Computed values

When vanadium replacing Sn in perovskite BaO₃Sn (dopant: V, 25%) is calculated with RPBE, the total spin moment per cell is 0.991 μ_B and the largest atomic spin magnetic moment is 0.988 μ_B. We ran PBEsol on the (110) surface plane of ordered Mg₀.₅Cd₀.₅Se (I4̄2d) (thickness t = 12.7 Å) and found that its specific surface energy is 0.4 J/m2. When H₃MnSn (Cmcm) is calculated with PBE+D3(BJ), the V/N is 9 A^3/atom. When In substituting for Zn in Cu2ZnSiSe4 (I-4) (1 in 4) is calculated with r2SCAN, the lattice parameter a is 5.588 Å, the c-axis lattice parameter is 11.14 Å, the average distance from the impurity site to the 4 nearest atoms is 2.704 Å and the ΔV/V (per-atom volumes) is 2.836 %. When ordered Cs₀.₂₅Rb₁.₇₅O (R3m) is calculated with PBEsol, the electron effective mass m* is 0.34 m_e. When a neutral Ge vacancy (site 1 of 4) in SnSi4CGe4 (Cm) (30-atom cell, from the pure elements) is calculated with vdW-DF-cx (remark: doubtful: it includes the strain energy of another functional's geometry), the formation energy is 0.7 eV. When the (101) surface plane of alpha-Pt₂Si (thickness t = 16.4 Å) is calculated with PBEsol, the specific surface energy is 1.5 J/m2. We ran PBEsol on Cs2Pb2Br5Cl (I4/mmm) (remark: doubtful: the cell and its end members may not have kept one structure) and found that its CsPbBr₃–CsPbCl₃ mixing energy (Pm3̄m endmembers as reference) is 1.109 meV/atom. We ran PBEsol on the (100) surface plane of CCo₂ (Pnnm) (thickness t = 8.6 Å) and found that its average nearest-neighbour interatomic distance is 1.870 Å, its z_max − z_min of the slab's atomic positions is 7.304 Å and its shortest interatomic distance d_min is 1.844 Å. When the (110) surface plane of FeNbSb half-Heusler (thickness t = 4.2 Å) is calculated with PBE (remark: doubtful: the gap is so narrow that the bands may be crossed or inverted), the theoretical E_g^dir is 0.197 eV. We ran PBEsol on Ga3Al3P2As4 (P3m1) and found that its lattice parameter a is 3.946 Å and its c-axis lattice parameter is 19.51 Å. When the (010) surface plane of MnP-type GePt (Pnma) (thickness t = 9.2 Å) is calculated with PBEsol, the specific surface energy is 1.4 J/m2.